- NbS2Cl2 [C2/m]: r²SCAN+D4 enthalpy of formation -1.3 eV atom⁻¹